* Ba3CeSn2O9 (P-3m1): r²SCAN number of electrons in occupied 5p states per Ba atom 5.9, band center ε_5p − E_VBM of occupied Ba states -10.64 eV, number of electrons in occupied 5d states per Ce atom 1.6, band center ε_5d − E_VBM of occupied Ce states -2.46 eV, number of electrons in occupied 4f states per Ce atom 0.9, band center ε_4f − E_VBM of occupied Ce states -1.15 eV